Calculated properties

Compound, Space group, Case, Method, Remark, Result
GaTlSeTe, No. 187, (0001) in-plane biaxial strain of -4.5%, HSE06+D3(BJ), -, theoretical VBM–CBM gap 0.0 eV
CuFeTa2, No. 123, -, PBEsol+DMFT, -, theoretical VBM–CBM gap 0.0 eV
ordered Ga0.5Al0.5Se, No. 187, (0001) in-plane biaxial strain of -1%, rev-vdW-DF2, -, reciprocal of the direction-averaged inverse hole effective mass 0.321 m_0; median optical transition energy E_med 4.696 eV; strain energy 1.888 meV atom⁻¹; direction-averaged in-plane stress σ_ip (positive for tension) -1.133 GPa
C6H14O5, No. 5, at 4.5 gigapascals, PET-OMat-S+D3(BJ) (machine-learned potential), -, lowest optical-branch frequency at the BZ center (negative for an imaginary mode) 118.7 cm-1
SnCdMg2Se4, No. 5, -, HSE, doubtful: it includes the strain energy of another functional's geometry, total energy with respect to the Pmm2-ordered phase 4.365 meV atom⁻¹
Y3N2, No. 166, -, MACE-MPA-0 (machine-learned potential), -, E_f -1.4 eV/atom
Co4NbMn, No. 216, -, LDA, doubtful: it includes the strain energy of another functional's geometry, E_f 0.0 eV/atom
Pd3Ti3Si2Ge, No. 174, -, rSCAN, -, DOS within ~0.2 eV of E_F 0.498 states/eV per atom